First-principles data

Within rev-vdW-DF2, aluminum monotelluride (P6_3/mmc) is found to have a volume per atom of 31.4 Å³/atom.